Simulation summary

formula  space group  method  excess of the least direct gap over the band gap by DD-r2SCANH [eV]
Ba₂FN  I4₁/amd  DD-r²SCANH with spin-orbit coupling  0.05
Cs₂F₂HgI₂  I4/mmm  DD-r²SCANH with spin-orbit coupling  0.14
RbPb2Br5  I4/mcm  DD-r²SCANH with spin-orbit coupling  0.13